Crystal, Space group, Case, Functional, Result
low quartz (silica), -, "(Mg(Si)–N(O)) defect complex, charge +1, spin 1, about C1 symmetry, nucleus: O with 1 Si at 1.57 Å and 1 Mg at 1.84 Å, 2.86 Å from the atom with the most spin", PBEsol on HSE06 geometries, "isotropic hyperfine parameter a for ¹⁷O -1.16 MHz; axial component of the ¹⁷O hyperfine tensor, (A∥ − A_iso)/2 -2.69 MHz; ¹⁷O NQCC -2.18 MHz; local spin population from Voronoi analysis 0.033 electrons"
IGZO (InGaZnO₄), #10, "Zn(Ga), Ga and Zn ordered in rows, charge 0, spin 1/2, about Cs symmetry, nucleus: O with 3 Zn at 1.98 to 1.99 Å and 1 Ga at 2.00 Å, 2.62 Å from the atom with the most spin", hybrid DFT (HSE06), "isotropic hyperfine parameter a for ¹⁷O -10.8 MHz; axial component of the ¹⁷O hyperfine tensor, (A∥ − A_iso)/2 -14.6 MHz; ¹⁷O NQCC -2.03 MHz; quadrupolar asymmetry parameter ηQ 0.44; local spin population from Voronoi analysis 0.083 electrons; s-orbital spin population in the atom's PAW sphere 0.002 electrons"